First-principles data

1. MgO (magnesium monoxide), Co(Mg) defect, 1 in 27: PBEsol (remark: doubtful: the run may have ended in a false, metastable or unconverged electronic or spin state) substitution energy 4.70 eV